{"compound": "tetragonal V5NbSi2", "space_group": "P-4m2", "method": "r2SCAN", "V/N [Å³ per atom]": 13.4}
{"compound": "tetragonal BeZnS2", "space_group": "I-42d", "system": "carriers: both", "method": "a thermal average over PBEsol's bands (fitted to HSE06's)", "electron conductivity mass m*_c from the HSE06 band structure [m0]": 0.396}
{"compound": "rhombohedral AlSi2As", "space_group": "R3m", "system": "temperature: 300", "method": "PET-OMAD, anharmonic (SCPH), on a structure that the potential relaxed and DFT didn't", "lowest static phonon frequency in the supercell at 300 K (SCPH, machine-learned potential) [cm^-1]": 58, "static ω of the softest cell-doubling phonon (T = 300 K, SCPH, ML potential) [cm^-1]": 58, "static frequency of the lowest-lying zone-centre optic mode, provided it is polar, at 300 K by SCPH with a machine-learning interatomic potential [cm^-1]": 77, "anharmonicity measure σ including zero-point motion at 300 K from SCPH with a machine-learned potential": 0.18, "vibrational free energy at 300 K from SCPH with a machine-learned potential [meV atom⁻¹]": 14.6, "onset temperature of phonon stability (SCPH, ML potential) [K]": 0.0}
{"compound": "triclinic V3NbRh4O16", "space_group": "P1", "method": "r2SCAN+U", "maximum local magnetic moment [μB]": 0.86, "magnetization [T]": 0.00}
{"compound": "cubic CoFeHf2", "space_group": "Fm-3m", "method": "r2SCAN", "formation energy per atom [eV per atom]": -0.28}
{"compound": "orthorhombic VP2O7", "space_group": "Fdd2", "method": "r2SCAN+U", "bulk modulus K [GPa]": 50}
{"compound": "CdSe2", "space_group": "Pnnm", "method": "HSE06", "calculated E_g (direct) [eV]": 1.26}
{"compound": "rhombohedral In2Lu2Ba3O9", "space_group": "R3", "method": "r2SCAN", "formation energy per atom [eV per atom]": -2.88}
{"compound": "orthorhombic NH4GaSiO4", "space_group": "Pna21", "method": "r2SCAN", "bulk modulus K [GPa]": 47}
{"compound": "Chevrel-phase Mo3S4", "method": "r2SCAN", "√⟨v_F²⟩ [10⁵ m/s]": 1.86, "ω_p (E ∥ a) [eV]": 1.68, "ω_p,b [eV]": 1.68, "c-axis plasma energy ħω_p [eV]": 1.61}
{"compound": "tetragonal lithium gallate", "space_group": "P41212", "system": "wavelength: 193, thickness: 1200, diameter: 40, bias: 3, gap: G0W0, bands: semilocal", "method": "AMSET (on r2SCAN's bands)", "μ_e in the photodiode [cm²/(V s)]": 153.6, "hole mobility in the photodiode [cm²/(V s)]": 8.6}
{"compound": "monoclinic Sc5SiTe5", "space_group": "C2/m", "method": "the bands' velocities (r2SCAN, with PBEsol's spin-orbit correction)", "intraband plasma energy at the r2SCAN level [eV]": 2.51}